Within HSE, Ce3Pt3Sb4 (I-43d) is found to have a calculated minimum direct band gap of 0.83 eV. Experiment gives it a band gap of 0.08 eV.

Within HSE, CaMnTe2 (R-3m, #166) is found to have a calculated minimum direct band gap of 2.40 eV.